Computed values

Crystal & Symmetry & System & Functional & CBM effective mass [m_0] \\
\hline
COS (carbonyl sulfide) & R3m, No. 160 & ε_biax = +1% in the (101̄0) plane & r2SCAN+rVV10 & 1.58 \\